| formula | symmetry | system | functional | remark | result | experiment |
|---|---|---|---|---|---|---|
| sinoite (Si2N2O) | - | +2.4% shear, axes [100] and [010] | TASK | - | directional harmonic mean hole mass ⟨1/mh*⟩⁻¹ 2.102 m_0 | - |
| defect chalcopyrite HgGa2S4 | - | - | PBEsol+D3(BJ) | - | calculated bandgap energy 1.86 eV | band gap = 2.84 eV (300 K, same data interpreted as direct gap, unpolarized, optical measurements) |
| Ba6NiCu | P-31c | - | DFT-r2SCAN | - | mean atomic volume 50.3 Å³/atom | - |
| Rh3Co4Ag | Pmm2 | - | SevenNet-0 (machine-learned potential) | - | ΔEf 0.17 eV/atom | - |
| IrCo5 | P-62m | +3.6% shear, axes [1-100] and [0001] | DFT-HSE06 | doubtful: the cell isn't fully relaxed | calculated bandgap energy 0.00 eV | - |
| YNbN2 | P-6m2 | - | DFT-PBEsol | - | mean atomic volume 12.0 Å³/atom | - |
| CoIr2Ni3Si6 | P4mm | - | vdW-DF2 | - | ΔEf -0.15 eV/atom | - |
| VSn2 | Fddd | - | DFT (LDA) | doubtful: it includes the strain energy of another functional's geometry | ΔEf -0.09 eV/atom | - |